Calculated properties

Lead incorporated on the titanium sublattice (PbTi) in cubic SrTiO₃ was studied in DFT-r2SCAN, where its closest lead–oxygen distance, charge state 0 equals 2.08 angstrom, its Pb off-site displacement, q = 0 equals 0.00 angstrom, its closest lead–oxygen distance, charge state -2 equals 2.25 angstrom and its Pb off-site displacement, q = -2 equals 0.26 angstrom.